Calculated properties

When TaTiN2 (#150) is calculated with SG4, the formation energy is -1.42 eV per atom.
When Cd3SSe2 (#71) is calculated with HSE06 (remark: doubtful: it includes the strain energy of another functional's geometry), the formation energy is -0.62 eV per atom.
We ran TM on Zn2GeSiP4 (I-42m) (remark: doubtful: it includes the strain energy of another functional's geometry) and found that its formation energy is -0.17 eV per atom.
When RbNaLi2S2 (#99) is calculated with PET-OMat-S (machine-learned potential), the formation energy is -1.19 eV per atom.